Calculated properties

Crystal; Symmetry; Method; Theoretical band gap [eV]
LiIr(SO4)2; #12; HSE; 3.6